ordered Mg₀.₂Cd₀.₈S₀.₆Te₀.₄ [I-4m2]
functional: PBEsol
electron effective mass: 0.11 m_e